Computed values

| Crystal | Space group | Case | Theory | Remark | Result |
|---|---|---|---|---|---|
| Ga7Te10 | #155 | Na replacing Ga (site 1 of 3), 1 in every 14 substituted | HSE06 | - | calculated widest gap in the density of states around EF 1.235 eV; calculated energy gap between occupied and unoccupied states 1.235 eV |
| La2MgMnO6 | #148 | - | TPSSh | - | calculated widest gap in the density of states around EF 3.517 eV; calculated energy gap between occupied and unoccupied states 3.517 eV; highest spin magnetic moment among all atomic sites 2.767 μB |
| CsNaHgTe2 | I-4m2 | neutral Te-on-Hg antisite, 45-atom cell | HSE06 | - | calculated widest gap in the density of states around EF 1.174 eV; calculated energy gap between occupied and unoccupied states 1.174 eV |
| MgSe3TeZn3 | #160 | Cu replacing Zn (site 3 of 3), 1 in every 12 substituted | HSE06 | doubtful: a missing or small moment may come from starting with too little spin, or none | calculated widest gap in the density of states around EF 1.354 eV; net spin magnetisation per cell 0.000 μB; highest spin magnetic moment among all atomic sites 0.000 μB |
| CaTiGeO5 | C2/c | - | HSE06 | - | calculated widest gap in the density of states around EF 4.517 eV; calculated energy gap between occupied and unoccupied states 4.517 eV |
| Cd3S4Se2Zn3 | #115 | neutral Se vacancy, 24 atoms per supercell | HSEsol | - | calculated widest gap in the density of states around EF 1.835 eV; calculated energy gap between occupied and unoccupied states 1.835 eV |
| Zn6SSe2Te3 | Cm | As substituting for Se (site 2 of 2), 1 in 4 | HSE06 | - | calculated widest gap in the density of states around EF 1.390 eV; calculated energy gap between occupied and unoccupied states 0.000 eV |
| diindium pentatelluride(I) | #9 | Sn replacing Te (site 1 of 5), 5% Sn substitution | HSE06+D3(BJ) | - | calculated widest gap in the density of states around EF 0.852 eV; calculated energy gap between occupied and unoccupied states 0.852 eV |